Calculated properties

Calculations on an O atom (in C3H9O3Sn; bonded to C and Sn, and to Zn of the surface) of the adsorbed product of the step O-H* + Sn(OMe)4 → O-Sn(OMe)3* + MeOH on hydroxylated wurtzite ZnO(0001) (5.6 bridging OH/nm²) (coverage 0.92 × 10¹⁴ cm⁻²) with r2SCAN ΔSCF on r2SCAN+rVV10 geometries (remark: not checked against measurements; the slab has an unscreened polarization field; the product may have lower forms) yield a core-level O 1s binding-energy shift (relative to O bonded to C and Sn in gaseous Sn(OMe)4) of -2.48 eV, an initial-state part of the O 1s shift (relative to O bonded to C and Sn in gaseous Sn(OMe)4) of -1.24 eV and a final-state (screening) part of the O 1s shift (relative to O bonded to C and Sn in gaseous Sn(OMe)4) of -1.24 eV.
Calculations on an In atom (bonded to 5 O; 2.99 Å from the defect) at an O vacancy (charge +2; the missing O was bonded to 2 In and 2 Zn; nearest metals In at 1.8 Å, Zn at 2.0 Å, Zn at 2.3 Å, In at 3.0 Å and Ga at 3.3 Å) in amorphous oxide with a metal composition of In:Ga:Zn = 2:3:1 with LAK on r2SCAN geometries (remark: such values missed their lab check, which had only other elements; a learned potential made the glass) yield a C_Q (e²qQ/h) of ¹¹⁵In of -314 MHz.
With rev-vdW-DF2, we obtain for an ordered monolayer of the phosphonic acid C12H27O3P (R-PO(OH)2 → RPO3H* + H*, R = dodecyl, H* on a surface anion) on clean (110) facet of RuO2 (remark: this kind of calculation missed its lab check; r2SCAN+rVV10's magnetism here may be an artefact; at one density or more, not every molecule is bonded to the surface; at one density or more, protons moved, so the layer isn't quite the equation's product; at one density or more, without spin, though the layer may be magnetic; at one density or more, a proton has passed between the heads, so the equation gives their average form) a packing density with the lowest energy per molecule among 2.55, 3.4 and 5.1 of 2.55 molecules/nm².
With rev-vdW-DF2, we obtain for adsorbed CH3 on Ru(10-15) (cyclopentadienyl precoverage 1.8 nm⁻²) (lateral cell area: 1.69 nm²) (remark: this method missed its lab check on clean surfaces; the clean surface's cell may differ in width) an adsorption energy penalty vs. the clean surface (positive = weaker binding) of -0.05 eV.
With PBEsol + Kubo-Greenwood, we obtain for randomly distributed Si vacancies in dicobalt silicide (Pnma) (6.2 per 100 lattice sites, i.e. 19% of the Si sublattice, ferromagnetic initialization, static lattice, directionally averaged) (remark: may be somewhat high, as the method gives the perfect crystal a resistivity too; unreliable and perhaps mostly an artifact, as the method gives even the perfect crystal a sizable resistivity; the host has few or slow carriers, so it may be off severalfold; any ferromagnetism of this host is weak, and may not be real; not fully relaxed) a spin-resolved residual resistivity for spin aligned with the starting magnetization of 190 micro-ohm cm and a residual resistivity ρ_↓ of the spin channel antiparallel to the initial magnetic moments of 300 micro-ohm cm.
Calculations on the reaction SiH3N(CH3)2* → SiH2N(CH3)2* + H* on Ni-terminated δ-Ni2Si(100) (axes b < a < c) precovered with 5.7 CO per nm² (1.05 nm² cell) with rev-vdW-DF2 (remark: the layer rearranges into a higher form than its reference, and a lower one may exist) yield a Si-H bond length in the transition state (breaking bond) of 2.06 Å, a ν‡ (magnitude of the imaginary frequency, fixed slab) of 306 cm-1 and a total net Bader charge of the adsorbed species in the TS geometry of 0.17 e.
With DFT (r2SCAN), we obtain for an O vacancy with one H 2.0 Å away (charge 0; as H on metal; the missing O was bonded to 2 In and 2 Zn; the metals nearest to the vacant site are In at 2.1 Å, In at 2.2 Å, Zn at 2.2 Å, Zn at 2.4 Å and Zn at 3.4 Å) in amorphous oxide with a metal composition of In:Ga:Zn = 2:1:1 (remark: not checked against measurements; a learned potential made the glass; it may ionize in a larger cell; this form is never the stable one in HSE06) a square root of the second central moment of the full EPR spectrum due to In, Ga and H hyperfine interactions of 237.1 mT, an overall ESR hyperfine broadening from In, Ga and H nuclei (standard deviation σ, single dominant nucleus excluded) of 70.1 mT and a spin participation ratio (as a fraction of a cell of about 170 atoms) of 0.089.
With hybrid DFT (HSE06), we obtain for the point defect Er_Al in rhombohedral LAO (atoms exchanged with reservoirs of the pure elements) (remark: the guest's 4f shell is frozen; not checked against measurements) a formation energy (EF = Eg/2) of 1.73 eV, a ground-state defect charge for EF − EV = Eg/2 of 0.00 e, a defect formation energy of the +1 charge state for EF at the valence band edge of 1.41 eV and a defect formation energy of the 0 charge state for EF at the valence band edge of 1.73 eV.
Calculations on dissolved In in Zr (P63/mmc) with PBEsol on r2SCAN geometries (remark: the same calculation in r2SCAN missed its lab check on differences between solutes) yield an activation energy for vacancy-mediated diffusion at equilibrium, referenced to the most stable site of 2.94 eV.
Calculations on the Y_Hf–Li_i pair in monoclinic hafnia (charge -1, spin 1/2, about C1 symmetry, nucleus: Hf with 7 O at 2.06 to 2.27 Å and 1 Li at 2.44 Å, with the most spin) with DD-PBE0 on HSE06 geometries (remark: this charge is never the stable one) yield an atomic spin population (Voronoi partitioning) of 0.278 electrons.
Calculations on the reaction 1/2 Cl2(g) → Cl(surface) on Cl-covered GaAs(110) at a coverage of 3.0 Cl atoms/nm², starting from the clean surface (A = 1.35 nm² per surface cell) with HSE06//r2SCAN+rVV10 (remark: r2SCAN+rVV10 missed its lab check on metals; a rebuilt layer, which a real surface needn't reach) yield a mean ΔE_rxn from zero up to this coverage of -1.80 eV and a mean energy of reaction for raising the coverage from 1.5 per nm² to this value of -2.12 eV.
With a mean-field microkinetic model on optB88-vdW//rev-vdW-DF2 (worse than guessing on published processes), we obtain for thermal ALD of ZrSi2 on Si-terminated ZrSi2(021) (axes c < a < b) from ZrCp2Cl2, then SiHCl3, then H2 (doses: 10 Pa for 2 s then 100 Pa for 10 s then 100 Pa for 10 s, with 5 s purges) (remark: this model missed its lab check; the model has no sink for the precursor's carbon, so any that stays limits growth; some by-products' volatility is assumed; etching, with solid C favoured; that may be false, as this functional puts deposition too far uphill; the amount may depend on the film's assumed reach) a net areal density of Si atoms added per cycle at 400 °C of -10 atoms/nm² and a net areal density of Zr atoms added per cycle at 400 °C of -5.0 atoms/nm².